formula & system & theory & remark & defect level (+2/+1) above E$_V$ of 4H-SiC [eV] \\
\hline
interstitial C near the interface of SiO2 on 4H-SiC(1-100) & 1.1 Å into the amorphous SiO2 from interface 1, bonded to 1 C + 1 O at charge +2, bonded to 1 O + 2 Si at charge -2 & TASK & one site in one model; includes a wider rearrangement of the stack; the defect moves or rebonds away from this site; the same calculation in HSE06 missed its lab check & 0.74 \\